| Compound | Symmetry | System | Functional | Remark | Result | experimental value |
|---|---|---|---|---|---|---|
| BaCaW2O8 | No. 82 | - | HSE06@PBE | - | calculated widest gap near the Fermi level 6.006 eV; calculated gap between filled and empty levels 6.006 eV | - |
| Cr3NiSb4 | No. 164 | - | PBEsol | - | volume 18.7 Å³ per atom | - |
| Cu3Ni | - | (111) film, about 8 Å thick, with Pt for the outermost Cu | PBEsol | - | work function 5.66 eV | - |
| Ga3SbAs2 | No. 156 | neutral antimony vacancy (V_Sb) (site 1 of 2), supercell of 48 atoms | PBEsol | doubtful: the moment doesn't fit the electron count, so bands are partly filled on this k-mesh | net spin moment of the cell 0.555 μB; largest spin moment on one atom 0.046 μB | - |
| InAl3O6 | No. 146 | nitrogen substituting for oxygen (N_O) (4-fold site), N doping level: 16.7% | mBJ | - | net spin moment of the cell 1 μB; largest spin moment on one atom 0.585 μB | - |
| Ca4AsSbO | No. 107 | (100)-oriented surface, 4.6 Å thin film | PBEsol | - | ionization energy 2.74 eV | - |
| Cd3Hg3S3Te2Se | No. 157 | - | PBE | - | volume 30.2 Å³ per atom | - |
| K2BrCl | P4/mmm | neutral Cl-on-Br antisite, 32-atom cell | HSE06@PBE | - | calculated widest gap near the Fermi level 5.515 eV; calculated gap between filled and empty levels 5.515 eV | - |
| tetragonal ZrO2 | - | bismuth substituting for zirconium (Bi_Zr), 1 of 8 replaced | LDA | - | substitution energy 8.48 eV | - |
| B2 RbBr | - | (110)-oriented surface, 11.5 Å thin film | PBE | - | ionization energy 4.99 eV | - |
| theta-Al2O3 | - | (100)-oriented surface, 17.4 Å thin film | LDA | - | ionization energy 7.24 eV | - |
| wurtzite InN | P63mc | (10-10) surface, 12.4 Å film | rSCAN | - | electron affinity 4.97 eV | InN (P63mc): electron affinity = 5.8 eV (approximate) |
| bcc Mo | - | neutral single vacancy (V_Mo), supercell size: 32 atoms, reference: pure elements | r2SCAN+D3(BJ)-ATM | doubtful | formation energy 3.15 eV | Mo (bcc, Im-3m): vacancy formation energy = 3.1 eV |
| GeTiO3 | - | bismuth substituting for germanium (Bi_Ge) in a sheet, 1 of 6 replaced | PBEsol | - | calculated widest gap near the Fermi level 1.638 eV; calculated gap between filled and empty levels 0.071 eV | - |
| NaFeAs | No. 129 | - | rSCAN | - | density of states within about 0.4 eV of the Fermi level 0.522 states/eV per atom | - |
| Cd2Zn8S8TeSe | No. 6 | - | Stillinger-Weber (force field) | - | volume 22.0 Å³ per atom | - |